DFT results

formula  symmetry  case  method  remark  result
scission of surface-bound CH<sub>3</sub>C(C)CH into surface-bound CH<sub>3</sub>CC and CH on W(110)  -  -  r2SCAN+rVV10//rev-vdW-DF2  not checked against measurements  ΔE<sub>r</sub> (each adsorbed species calculated separately) -1.44 eV
bilayer of GaSe-type Ga2SSe (Se-Ga-Ga-S from the bottom) on H-MoTe2 midway between AbA BccB and AbA CaaC stacking  -  stacking order: bottom → top, anions: uppercase, in-plane lattices: strained to match  r2SCAN+rVV10  not checked against measurements  energy relative to AbA BccB stacking 17.34 meV per unit cell; vdW gap d<sub>vdW</sub> (atomic plane to atomic plane) 3.577 Å; electrostatic potential offset between vacuum plateaus (top minus bottom) -167.6 mV
single O<sub>2</sub> molecule in an interstitial position in amorphous 1:1 In-Ga oxide  -  void-adjacent sites (mean), Fermi energy at the CB minimum, w.r.t. O<sub>2</sub> gas  HISS  a learned potential made the glass; not checked against measurements, and a related check on crystals missed; without dispersion  formation energy in charge state 0 1.18 eV; formation energy in charge state -1 0.02 eV; formation energy in charge state -2 -0.86 eV
dissociative electron capture by gaseous MoH(CO) to form the MoH⁻ anion and neutral CO  -  -  B2GP-PLYP-D3(BJ)//ωB97X-D3(BJ)  not checked against measurements; a ground state's spin is unsure; spin-contaminated  0 K thermochemical threshold energy 0.52 eV
c-silicon  -  Te<sub>Si</sub> defect, spin-polarized, total moment 1 μB at charge state +1 and 0 μB at charge state 0  DD-r2SCAN  from an extrapolated curve; such barriers missed their lab check, and real ones can be far lower  height of the crossing point above the initial-state minimum in the configuration coordinate diagram, electron capture at q = +1 0.73 eV
H-terminated In<sub>0.5</sub>Ga<sub>0.5</sub>P(001)-(2×2)  -  reaction GaCH3(g) + H* → GaH(CH3)* (insertion in a surface bond) at a surface P atom, one hydrogen atom per dimer, 1.28 nm² surface cell  r2SCAN+rVV10  not checked against measurements; one random arrangement of the alloy  E<sub>ads</sub> before reaction (negative = bound) -0.89 eV; E<sub>rxn</sub> (product vs. separated reactants) -1.67 eV
tetragonal HfO<sub>2</sub> (P42/nmc) in which aluminum takes 6.25% of the metal sites by successively filling neighboring metal planes normal to the polar phase's c axis and is compensated by vacancies at 1.56% of the oxygen positions  -  supercell of Hf<sub>30</sub>Al<sub>2</sub>O<sub>63</sub>, σ<sub>ij</sub> = 0 for all components  r2SCAN+rVV10  the tetragonal cell is distorted, and is tetragonal only on average  effective number of nearest neighbors of Al 4.4; d<sub>mean</sub>(Al), bond length 1.816 Å; effective number of nearest neighbors of Hf 6.6; d<sub>mean</sub>(Hf), bond length 2.130 Å; effective number of nearest neighbors of O 3.2; d<sub>mean</sub>(O), bond length 2.105 Å
bare RuAl(110)  -  C atom (bonded to 2 H, C and S) of intact adsorbed BuSH, coverage 1.00 per nm²  PBEsol ΔSCF on r2SCAN+rVV10 geometries  not checked against measurements; at best metastable, as a reacted form is lower  core-level C 1s binding-energy shift (relative to C bonded to 2 H, C and S in gaseous BuSH, after adding the adsorbate-free surface's work function) -1.53 eV
alpha-quartz silica  P3<sub>2</sub>21, no. 154  P<sub>Si</sub>–v<sub>O</sub> center, charge +1, atom: Si with 3 O at 1.59 to 1.61 Å and 1 P at 2.42 Å, 1.2 Å from the defect  r2SCAN ΔSCF  such values missed their lab check; the frozen core may make Si's shifts 10 to 20% too large  ΔE<sub>B</sub>(Si 2p) relative to the perfect crystal 1.10 eV; initial-state component of the silicon 2p XPS chemical shift, referenced to the defect-free host 1.56 eV; final-state contribution to the Si 2p core-level shift relative to the perfect crystal -0.46 eV
regular Si-N bond near the interface of Si3N4 on the polar faces of GaN  -  1.1 Å into the amorphous Si3N4 from interface 2, the N face, (000-1), of GaN against Si3N4, total charge 0, reaction: Si-N + H2O → Si-OH + H-N  DFT-r2SCAN  one path at one site in one model; the bonds that change differ from those named; an end point may not be fully relaxed; may include a change elsewhere in the stack; not checked against measurements  E<sub>IS</sub> relative to neutral site + H<sub>2</sub>O(g) -0.18 eV
amorphous mixed oxide of indium, gallium and zinc in the atomic proportions 1:2:1  -  O atom (bonded to 2 In and 1 Ga; 3.49 Å from the defect) at interstitial H (charge -1; as a hydroxyl; nearest metals In at 2.6 Å, Ga at 2.6 Å, In at 2.6 Å, Ga at 2.9 Å and Ga at 3.3 Å)  DFT-r2SCAN  not checked against measurements; a learned potential made the glass; metals trap two of the electrons, and in HSE06 such forms are almost never as stable as charge +1; includes a lasting rearrangement of the glass; without the cell's charged background, about 0.2 eV higher per unit of positive charge; with the core hole its sign may differ  initial-state chemical shift of the O 1s binding energy from its mean in the defect-free film 0.07 eV; change in the atom's initial-state O 1s binding energy on introducing the defect 0.36 eV
gas-phase reaction AlI3 + H2S → AlI2(SH) + HI  -  -  transition-state theory on r2SCAN-D4//PBE0-D3(BJ)  not checked against measurements; the saddle lies below the separated products; the barrier from the reactants' complex may be much higher  log10 of the pseudo-first-order rate constant in s⁻¹ at 100 Pa of co-reactant and 200 °C 1.9; log10 of the pseudo-first-order rate constant in s⁻¹ at 100 Pa of co-reactant and 300 °C 2.1; log10 of the pseudo-first-order rate constant in s⁻¹ at 100 Pa of co-reactant and 400 °C 2.3
Y-substituted wurtzite AlN (16.7% of all cation sites) with substitution limited to every second c-plane cation layer  -  supercell of Al<sub>40</sub>Y<sub>8</sub>N<sub>48</sub>, σ<sub>ij</sub> = 0 for all components  r2SCAN+rVV10  -  mean net Bader charge of Al 2.49 e; mean net Bader charge of Y 1.95 e; mean net Bader charge of N -2.40 e
SiN* + * → N* + Si* on Ir(211), with * a surface site  -  -  r2SCAN+rVV10//rev-vdW-DF2  not checked against measurements  ΔE<sub>r</sub> (each adsorbed species calculated separately) -0.61 eV
a-SiCN:H (39 at.% H, Si<sub>36</sub>N<sub>22</sub>C<sub>28</sub>H<sub>54</sub>)  -  reaction Si-CH3 + HCl → Si-Cl + CH4 of one molecule with one Si-CH3 bond, one bond chosen as representative, 1.86 Å long, coordination 2 N + 2 C at the attacked Si and 3 H + 1 Si at the leaving C, angles to the bond at that C 110°, 110°, 113°  transition-state theory on r2SCAN+rVV10  not checked against measurements; the glass is a bond-switching model; the highest of 2 saddles; a higher saddle may lie on the way; no tunnelling or back reaction  log10(A/s⁻¹) at 900 °C (ZPE term included in A) 12.5
amorphous form of In<sub>2</sub>O<sub>3</sub>  -  In atom (bonded to 4 O; to 5 O without the defect; 2.37 Å from the defect) at an O vacancy holding one H (charge +1; as H on metal; the missing O was bonded to 4 In; nearest metals In at 2.0 Å, In at 2.1 Å, In at 2.4 Å, In at 2.4 Å and In at 3.7 Å)  DFT-r2SCAN  not checked against measurements; a learned potential made the glass; without the cell's charged background, about 0.2 eV higher per unit of positive charge; with the core hole its sign may differ  initial-state chemical shift of the In 1s binding energy from its mean in the defect-free film 0.10 eV; change in the atom's initial-state In 1s binding energy on introducing the defect 0.33 eV
o-phase Hf<sub>0.5</sub>Zr<sub>0.5</sub>O<sub>2</sub> MIM stack (TiN(111) electrodes, O excess of 5.6 atoms nm⁻²)  -  Hf atom (bonded to 6 O at 2.07 to 2.48 Å and 1 C at 2.12 Å; bonded to the added C; 2.8 Å into the orthorhombic Hf0.5Zr0.5O2 from the electrode's outer plane that the polarization points towards) at C on O's site (1.4 Å outside the electrode's outer plane that the polarization points towards) in a stack  r2SCAN ΔSCF  atoms' shifts narrowly missed their lab check; one small model of the interface; the oxide has a head-to-head domain wall; without the defect, a final state screened by an electron from the metal, up to 1 eV under the poorly screened one; a final state screened by an electron from the metal, up to 1 eV under the poorly screened one; the frozen core made Hf's shifts 21% too large in test molecules  change in the same atom's Hf 4f binding energy on introducing the defect -0.79 eV
InGaZnO<sub>4</sub> (IGZO)  P2/m, no. 10  Sn<sub>Ga</sub>–O<sub>i</sub> center, cations ordered, energetically most favourable configuration at each charge  DFT-r2SCAN  not checked against measurements  relaxation volume in charge state -1 with the Fermi level at the valence band maximum 17.1 Å^3; Ω<sub>rel</sub> for q = -1 with E<sub>F</sub> at the conduction-band minimum 13.9 Å^3; dΔE_f/dε for (001) in-plane biaxial strain (positive in tension), q = -1, ε<sub>F</sub> = 0 at the VBM -281 meV/%; formation energy strain slope, uniaxial tension ∥ [100], q = -1, E<sub>F</sub> − E<sub>VBM</sub> = 0 -76 meV/%
bond scission of adsorbed SiH<sub>2</sub>Cl that gives SiH<sub>2</sub>* and Cl* on molybdenum (321)  -  -  harmonic transition-state theory on rev-vdW-DF2  this method missed its lab check on barriers; further bonds break past the saddle  base-10 logarithm of the forward reaction rate constant in s⁻¹ at 200 °C 11.3; base-10 logarithm of the forward reaction rate constant in s⁻¹ at 300 °C 11.5; base-10 logarithm of the forward reaction rate constant in s⁻¹ at 400 °C 11.7; log10 of the reverse rate coefficient in s⁻¹ per surface site at 300 °C, for unit coverages of the reacting species 1.8
asymmetric Σ75 (3 -4 0)/(2 -11 10) coincidence site lattice boundary of 52.2° misorientation in CsCl-type NiAl with Ni substituted for Al  -  energetically preferred among the arrangements tried, N<sub>antisite</sub>/A = 6.5 nm⁻²  RPBE  not checked against measurements; a lower structure may exist; may depend on the cell's size  per-antisite average segregation energy relative to a bulk NiAl substitutional site (negative values favour segregation) -0.42 eV
loss of one Cl atom from adsorbed SiCl<sub>3</sub>CH<sub>3</sub> to the surface, forming SiCl<sub>2</sub>CH<sub>3</sub>* and Cl*, on Si-terminated NbSi<sub>2</sub>(10-12)  -  -  harmonic transition-state theory on RPBE//rev-vdW-DF2  -  log10 of the reverse rate coefficient in s⁻¹ per surface site at 300 °C, for unit coverages of the reacting species 1.7; log10 of the probability of reaction per surface impingement from the gas at 300 °C -13.7
Hf<sub>3</sub>Au<sub>2</sub>Al  Fd-3m, no. 227  crystal structure from r2SCAN  r2SCAN + spin-orbit coupling  -  Fermi velocity averaged over the Fermi surface 2.10 ×10⁵ m/s
gas-phase reaction WF5(NHtBu) → WF5 + NHtBu  -  -  a collision-limit estimate on ωB97M(2)//PBE0-D3(BJ)  not checked against measurements  log10 of the upper limit to the high-pressure-limit rate constant (s⁻¹) at 200 °C -15.4; log10 of the upper limit to the high-pressure-limit rate constant (s⁻¹) at 300 °C -9.1; log10 of the upper limit to the high-pressure-limit rate constant (s⁻¹) at 400 °C -4.7
bare Ni(111) surface with adsorbed ethanethiol  -  coverage 1.20 × 10¹⁴ cm⁻², molecular state  vdW-DF2  at best metastable, as a reacted form is lower in r2SCAN+rVV10  shortest bond from adsorbate S to surface Ni 2.31 Å
RhSn<sub>4</sub>  I4<sub>1</sub>/acd, no. 142  crystal structure from r2SCAN  r2SCAN + spin-orbit coupling + Boltzmann transport with a constant relaxation time  the same calculation in r2SCAN missed its lab check on Hall coefficients for a constant mean free path; a component's sign depends on the scattering that is assumed  low-field Hall coefficient R<sub>0</sub> for H ∥ a at T = 295 K 6.02 ×10⁻¹⁰ m³/C; ordinary Hall coefficient R<sub>0</sub> in the low-field limit (T = 295 K, H ∥ c, negative for electrons) 0.659 ×10⁻¹⁰ m³/C; ordinary Hall coefficient R<sub>0</sub> in the weak-field limit at 295 K, averaged over directions (negative for electron-like carriers) 4.24 ×10⁻¹⁰ m³/C
2H-aluminum nitride  -  B<sub>Al</sub> defect, most favourable atomic arrangement for each defect charge  DFT-r2SCAN  not checked against measurements  relaxation volume in charge state +1 with the Fermi level at the valence band maximum -4.6 Å^3; Ω<sub>rel</sub> for q = +1 with E<sub>F</sub> at the conduction-band minimum 2.1 Å^3; dΔE_f/dε for (001) in-plane biaxial strain (positive in tension), q = +1, ε<sub>F</sub> = 0 at the VBM 169 meV/%; strain sensitivity of the defect formation energy under [100] uniaxial tensile stress, signed minimum over orientations (q = +1, Fermi level at VBM) 36 meV/%; strain coefficient of the formation energy (tension positive) for uniaxial loading along [100] with free lateral relaxation, most positive over orientations, charge +1, Fermi level at E<sub>V</sub> 108 meV/%
short-circuited Pt(111)/Hf<sub>0.5</sub>Zr<sub>0.5</sub>O<sub>2</sub>(111)/Pt(111) capacitor with the film in the ferroelectric Pca2_1 phase  -  6 cation planes thick, ordered alloy, fcc Pt strained to fit the film, abrupt single-domain model, polarization counted from cubic fluorite, at the interface that the polarization points away from  r2SCAN+rVV10  not checked against measurements; an electrode reconstructed  height of the first electrode layer above the film's outermost cations 3.01 Å; first-layer buckling of the electrode 0.18 Å; Q<sub>Bader</sub>/A of the electrode's nearer half 0.43 e/nm²; mean Bader charge q<sub>Bader</sub> of the film's outermost O -1.20 e; maximum O–cation rumpling at the film's termination (positive for O outward) 1.09 Å
transition state of the gas-phase reaction HCl + SiH3OSiOSiH3 → SiHCl(OSiH3)2  -  singlet path; second reactant: a molecular model of a twofold Si, which is a silylene; surface modeled: silica  ωB97X-D3(BJ)  -  breaking H–Cl bond length 1.61 Å; MBO of the breaking H–Cl bond 0.39; bond-forming H···Si distance 1.63 Å; Mayer bond order of the incipient H···Si bond 0.57; bond-forming Si···Cl distance 2.66 Å; Mayer bond order of the incipient Si···Cl bond 0.51
ScRh<sub>6</sub>P<sub>4</sub>  P-6, no. 174  crystal structure from r2SCAN  r2SCAN + Boltzmann transport with a constant mean free path  this method missed its lab check; so anisotropic that a polycrystal's value can lie far from the mean  apparent Hall density at T = 295 K based on the magnitude of the average R<sub>H</sub> 1.54 ×10²² cm⁻³; Hall mobility per nanometre of carrier mean free path (T = 295 K) 1.25 cm²/Vs
reactant complex of the gas-phase reaction Si(CH3)3(OCH3) + Si(OH)3(Si(OH)3) → Si(CH3)3(Si(OH)3) + Si(OH)3(OCH3)  -  singlet; second reactant: a molecular model of an oxygen vacancy, which is an Si-Si bond; surface modeled: silica  PBE0-D3(BJ)//ωB97X-D3(BJ)  not checked against measurements  enthalpy minus the summed enthalpies of the isolated reactants, all at 298 K -41.2 kJ mol⁻¹
elementary step Si<sub>2</sub>H<sub>6</sub>(ads) + F(ads) → SiH<sub>3</sub>SiH<sub>2</sub>(ads) + HF(ads) on tetragonal WSi<sub>2</sub>(112) with Si termination  -  -  optB88-vdW//rev-vdW-DF2  the same calculation in rev-vdW-DF2 missed its lab check  barrier height from the separately adsorbed reactants 2.02 eV
pseudomorphic Ag on Pd(111)  -  1 monolayer  r2SCAN+rVV10  the slab's magnetism may be an artefact  WF 4.68 eV; nearest-neighbor distance from the first layer to substrate Pd 2.82 Å; Bader charge per atom in the first layer 0.05 e; top-layer spin magnetic moment per atom (Hirshfeld, absolute value) 0.01 μ_B; d-band center of the top layer relative to the Fermi level -4.25 eV